DFT results

orthorhombic intermetallic Y₂Al (space group Cmcm) | r2SCAN | worst-axis ρ0λ: 28.9 ×10⁻¹⁶ Ω m²